DFT results

compound	symmetry	case	functional	wavenumber of the lowest-lying optical phonon at the Brillouin zone centre (negative if imaginary) [cm⁻¹]
YNbO4	P-4m2	-	SevenNet-0 (machine-learned potential)	-138.8
InGaN2 (indium gallium nitride)	R-3m	under an applied pressure of 16 GPa	PBEsol	151.8